First-principles data

According to r²SCAN+U+rVV10, Ba2CoO3I (P4/nmm) has a formation energy per atom of -2.17 eV/atom.

According to r²SCAN+rVV10, K$_2$CuAuCl$_6$ (I4/mmm) has a formation energy per atom of -1.31 eV/atom.

At the r²SCAN+rVV10 level, NaAg$_2$TaTe$_4$ (P$\bar{4}$2m) shows a formation energy per atom of -0.35 eV/atom.

At the DFT-PBE level, PbAl$_2$O$_4$ (P1) shows a formation energy per atom of -2.43 eV/atom.